DFT results

amorphous In-Zn oxide (In:Zn = 2:1), In atom (neighbours O at 2.05, 2.15, 2.17 and 2.24 Å; H at 1.92 Å; nearest metal In at 3.11 Å; 1.92 Å from the defect) at an O vacancy holding one H (charge -1; as H on metal; the missing O was bonded to 3 In; nearest metals In at 2.0 Å, In at 2.0 Å, In at 2.2 Å, In at 3.3 Å and In at 3.8 Å)
functional: HSE06 on r²SCAN geometries
remark: such values missed their lab check, which had only other elements; a learned potential made the glass; the structure isn't a minimum in HSE06; it may ionize in a larger cell; metals trap two of the electrons, and in HSE06 such forms are almost never as stable as charge +1; includes a lasting rearrangement of the glass
¹¹⁵In nuclear quadrupole coupling constant (C_Q): -193 MHz
asymmetry η$_Q$ of the quadrupole coupling tensor: 0.82

amorphous oxide of In and Zn in the atomic ratio 1:3, In atom (bonded to 4 O and 1 H; to 5 O without the defect; 1.94 Å from the defect) at an O vacancy holding one H (charge -1; as H on metal; the missing O was bonded to 1 In and 3 Zn; nearest metals Zn at 1.9 Å, Zn at 2.0 Å, Zn at 2.1 Å, In at 2.1 Å and Zn at 3.0 Å)
functional: r²SCAN
remark: such values missed their lab check, which had only other elements; a learned potential made the glass; it may ionize in a larger cell; metals trap two of the electrons, and in HSE06 such forms are almost never as stable as charge +1
¹¹⁵In nuclear quadrupole coupling constant (C_Q): -132 MHz
asymmetry η$_Q$ of the quadrupole coupling tensor: 0.14

a-InGaZnO (In:Ga:Zn = 4:2:3), In atom (neighbours O at 2.06, 2.09, 2.25 and 2.49 Å; H at 1.82 Å; nearest metal Zn at 3.28 Å; 1.82 Å from the defect) at interstitial H (charge -1; as H on metal; nearest metals In at 1.8 Å, In at 2.0 Å, Ga at 2.8 Å, Zn at 3.3 Å and Zn at 3.4 Å)
functional: r²SCAN
remark: such values missed their lab check, which had only other elements; a learned potential made the glass; usually not the lowest form at this charge; includes a lasting rearrangement of the glass
¹¹⁵In nuclear quadrupole coupling constant (C_Q): 328 MHz
asymmetry η$_Q$ of the quadrupole coupling tensor: 0.65

In$_2$O$_3$ (amorphous), In atom (bonded to 5 O; 3.90 Å from the defect) at an O vacancy (charge +2; the missing O was bonded to 3 In; nearest metals In at 2.5 Å, In at 2.9 Å, In at 3.2 Å, In at 3.6 Å and In at 3.8 Å)
functional: LAK on r²SCAN geometries
remark: such values missed their lab check, which had only other elements; a learned potential made the glass; includes a lasting rearrangement of the glass
¹¹⁵In nuclear quadrupole coupling constant (C_Q): -209 MHz

amorphous oxide of In and Ga in the atomic ratio 3:1, In atom (bonded to 5 O and 1 H; to 6 O without the defect; 2.00 Å from the defect) at an O vacancy holding two H (charge +2; as one H on metal and a hydroxyl; the missing O was bonded to 3 In; nearest metals In at 1.8 Å, In at 2.2 Å, In at 2.3 Å, In at 3.7 Å and In at 3.7 Å)
functional: HSE06 on r²SCAN geometries
remark: such values missed their lab check, which had only other elements; a learned potential made the glass
¹¹⁵In nuclear quadrupole coupling constant (C_Q): 145 MHz

InGaZnO$_4$ in a low-density amorphous state at 4.75 g/cm³, In atom (bonded to 5 O at 2.08 to 2.26 Å), quenched, defect-free, sample ID 7
functional: LAK on r²SCAN geometries
remark: such values missed their lab check, which had only other elements; a learned potential made the glass
¹¹⁵In nuclear quadrupole coupling constant (C_Q): 212 MHz

a-InGaZnO (In:Ga:Zn = 3:2:1), In atom (bonded to 6 O; 3.74 Å from the defect) at an O vacancy holding one H (charge -1; as H on metal; the missing O was bonded to 2 In, 1 Ga and 1 Zn; nearest metals Ga at 2.1 Å, In at 2.1 Å, Zn at 2.4 Å, In at 2.5 Å and In at 3.6 Å)
functional: HSE06 on r²SCAN geometries
remark: such values missed their lab check, which had only other elements; a learned potential made the glass; metals trap two of the electrons, and in HSE06 such forms are almost never as stable as charge +1; includes a lasting rearrangement of the glass
¹¹⁵In nuclear quadrupole coupling constant (C_Q): 147 MHz

a-InGaZnO (In:Ga:Zn = 1:3:2), In atom (bonded to 5 O; 2.65 Å from the defect) at an O vacancy holding two H (charge +2; as one H on metal and a hydroxyl; the missing O was bonded to 2 In, 1 Ga and 1 Zn; nearest metals Ga at 1.7 Å, In at 2.2 Å, Zn at 2.6 Å, In at 2.7 Å and Ga at 3.7 Å)
functional: HSE06 on r²SCAN geometries
remark: such values missed their lab check, which had only other elements; a learned potential made the glass
¹¹⁵In nuclear quadrupole coupling constant (C_Q): -453 MHz

amorphous In-Ga oxide (In:Ga = 1:1), In atom (bonded to 5 O; to 6 O without the defect; 2.38 Å from the defect) at an O vacancy holding one H (charge -1; as H on metal; the missing O was bonded to 2 In and 1 Ga; nearest metals Ga at 1.7 Å, In at 2.3 Å, In at 2.4 Å, Ga at 3.1 Å and In at 3.2 Å)
functional: HSE06 on r²SCAN geometries
remark: such values missed their lab check, which had only other elements; a learned potential made the glass; metals trap two of the electrons, and in HSE06 such forms are almost never as stable as charge +1; the sign means little, as η is near 1
¹¹⁵In nuclear quadrupole coupling constant (C_Q): -275 MHz

a-InGaZnO (In:Ga:Zn = 2:1:1), In atom (bonded to 5 O at 2.02 to 2.40 Å), quenched, defect-free, sample ID 7
functional: HSE06 on r²SCAN geometries
remark: such values missed their lab check, which had only other elements; a learned potential made the glass
¹¹⁵In nuclear quadrupole coupling constant (C_Q): -366 MHz

a-InGaZnO (In:Ga:Zn = 3:1:1), In atom (bonded to 5 O; 3.69 Å from the defect) at an O vacancy holding one H (charge -1; as H on metal; the missing O was bonded to 2 In and 2 Zn; nearest metals Ga at 1.6 Å, In at 1.6 Å, Zn at 2.1 Å, Ga at 3.2 Å and Zn at 3.4 Å)
functional: HSE06 on r²SCAN geometries
remark: such values missed their lab check, which had only other elements; a learned potential made the glass; it may ionize in a larger cell; metals trap two of the electrons, and in HSE06 such forms are almost never as stable as charge +1
¹¹⁵In nuclear quadrupole coupling constant (C_Q): -244 MHz

amorphous In-Ga-Zn oxide (In:Ga:Zn = 5:1:6), In atom (bonded to 4 O at 2.05 to 2.12 Å), defect-free, quenched sample 4
functional: r²SCAN
remark: such values missed their lab check, which had only other elements; a learned potential made the glass
¹¹⁵In nuclear quadrupole coupling constant (C_Q): 174 MHz
asymmetry η$_Q$ of the quadrupole coupling tensor: 0.54

amorphous oxide of In and Ga in the atomic ratio 2:1, In atom (bonded to 6 O; 2.62 Å from the defect) at an O vacancy holding two H (charge +2; as one H on metal and a hydroxyl; the missing O was bonded to 4 In; nearest metals In at 2.1 Å, In at 2.2 Å, In at 2.3 Å, In at 2.6 Å and In at 3.6 Å)
functional: r²SCAN
remark: such values missed their lab check, which had only other elements; a learned potential made the glass
¹¹⁵In nuclear quadrupole coupling constant (C_Q): 227 MHz
asymmetry η$_Q$ of the quadrupole coupling tensor: 0.56

a-InGaZnO (In:Ga:Zn = 10:1:1), In atom (bonded to 6 O; 3.73 Å from the defect) at an O vacancy holding one H (charge +1; as H on metal; the missing O was bonded to 4 In; nearest metals In at 2.2 Å, In at 2.2 Å, In at 2.3 Å, In at 2.3 Å and In at 3.4 Å)
functional: HSE06 on r²SCAN geometries
remark: such values missed their lab check, which had only other elements; a learned potential made the glass
¹¹⁵In nuclear quadrupole coupling constant (C_Q): -232 MHz

amorphous In-Ga-Zn oxide (In:Ga:Zn = 2:2:1), In atom (bonded to 6 O; to 5 O without the defect; 2.64 Å from the defect) at interstitial H (charge -1; as a hydroxyl; nearest metals Ga at 2.4 Å, In at 2.6 Å, In at 2.6 Å, In at 2.6 Å and In at 2.9 Å)
functional: LAK on r²SCAN geometries
remark: such values missed their lab check, which had only other elements; a learned potential made the glass; it may ionize in a larger cell; metals trap two of the electrons, and in HSE06 such forms are almost never as stable as charge +1
¹¹⁵In nuclear quadrupole coupling constant (C_Q): 193 MHz

a-InGaZnO (In:Ga:Zn = 4:1:1), In atom (bonded to 5 O at 2.08 to 2.25 Å), quenched, defect-free, sample ID 2
functional: HSE06 on r²SCAN geometries
remark: such values missed their lab check, which had only other elements; a learned potential made the glass; the sign means little, as η is near 1
¹¹⁵In nuclear quadrupole coupling constant (C_Q): -143 MHz

amorphous In-Ga-Zn oxide (In:Ga:Zn = 3:1:2), In atom (bonded to 5 O and 1 H; to 6 O without the defect; 1.96 Å from the defect) at an O vacancy holding one H (charge +1; as H on metal; the missing O was bonded to 2 In, 1 Ga and 1 Zn; nearest metals Zn at 1.8 Å, In at 2.0 Å, In at 2.1 Å, Ga at 2.8 Å and Ga at 3.5 Å)
functional: LAK on r²SCAN geometries
remark: such values missed their lab check, which had only other elements; a learned potential made the glass
¹¹⁵In nuclear quadrupole coupling constant (C_Q): 202 MHz

a-InGaZnO (In:Ga:Zn = 5:1:3), In atom (bonded to 6 O at 2.11 to 2.35 Å) (the 3rd highest in coupling of 3 such), quenched, defect-free, sample ID 1
functional: r²SCAN with semicore states
remark: such values missed their lab check, which had only other elements; a learned potential made the glass; the sign means little, as η is near 1
¹¹⁵In nuclear quadrupole coupling constant (C_Q): -200 MHz

amorphous oxide of In and Zn in the atomic ratio 1:5, In atom (bonded to 4 O and 1 H; to 5 O without the defect; 2.15 Å from the defect) at an O vacancy holding one H (charge +1; as H on metal; the missing O was bonded to 1 In and 3 Zn; nearest metals Zn at 1.9 Å, Zn at 2.0 Å, In at 2.4 Å, Zn at 2.8 Å and Zn at 3.1 Å)
functional: r²SCAN
remark: such values missed their lab check, which had only other elements; a learned potential made the glass
¹¹⁵In nuclear quadrupole coupling constant (C_Q): 227 MHz
asymmetry η$_Q$ of the quadrupole coupling tensor: 0.35

a-InGaZnO (In:Ga:Zn = 2:1:3), In atom (bonded to 5 O; 2.98 Å from the defect) at an O vacancy holding two H (charge +2; as one H on metal and a hydroxyl; the missing O was bonded to 1 In and 2 Zn; nearest metals Zn at 1.9 Å, In at 2.2 Å, Zn at 2.4 Å, In at 3.1 Å and Zn at 3.6 Å)
functional: HSE06 on r²SCAN geometries
remark: such values missed their lab check, which had only other elements; a learned potential made the glass
¹¹⁵In nuclear quadrupole coupling constant (C_Q): -287 MHz

a-InGaZnO (In:Ga:Zn = 2:1:2), In atom (bonded to 5 O and 1 H; to 5 O without the defect; 1.88 Å from the defect) at interstitial H (charge -1; as H on metal; nearest metals Zn at 1.8 Å, In at 1.9 Å, Zn at 2.4 Å, In at 3.3 Å and Zn at 3.4 Å)
functional: r²SCAN
remark: such values missed their lab check, which had only other elements; a learned potential made the glass; usually not the lowest form at this charge
¹¹⁵In nuclear quadrupole coupling constant (C_Q): 225 MHz
asymmetry η$_Q$ of the quadrupole coupling tensor: 0.48

a-InGaZnO (In:Ga:Zn = 1:1:2), In atom (bonded to 4 O at 2.04 to 2.13 Å), quenched, defect-free, sample ID 1
functional: LAK on r²SCAN geometries
remark: such values missed their lab check, which had only other elements; a learned potential made the glass
¹¹⁵In nuclear quadrupole coupling constant (C_Q): -265 MHz

amorphous In-Zn oxide (In:Zn = 1:2), In atom (bonded to 4 O; to 5 O without the defect; 2.69 Å from the defect) at an O vacancy (charge +2; the missing O was bonded to 3 In and 1 Zn; nearest metals In at 2.3 Å, Zn at 2.5 Å, In at 2.7 Å, In at 3.2 Å and In at 3.3 Å)
functional: LAK on r²SCAN geometries
remark: such values missed their lab check, which had only other elements; a learned potential made the glass
¹¹⁵In nuclear quadrupole coupling constant (C_Q): -261 MHz

amorphous In-Ga-Zn oxide (In:Ga:Zn = 1:3:6), In atom (bonded to 5 O at 2.06 to 2.19 Å), defect-free, quenched sample 4
functional: LAK on r²SCAN geometries
remark: such values missed their lab check, which had only other elements; a learned potential made the glass
¹¹⁵In nuclear quadrupole coupling constant (C_Q): 197 MHz

amorphous oxide of In and Zn in the atomic ratio 1:1, In atom (bonded to 6 O; to 5 O without the defect; 2.87 Å from the defect) at an O vacancy holding two H (charge +2; as one H on metal and a hydroxyl; the missing O was bonded to 4 In; nearest metals In at 2.0 Å, In at 2.1 Å, In at 2.4 Å, In at 2.6 Å and In at 3.5 Å)
functional: HSE06 on r²SCAN geometries
remark: such values missed their lab check, which had only other elements; a learned potential made the glass
¹¹⁵In nuclear quadrupole coupling constant (C_Q): -150 MHz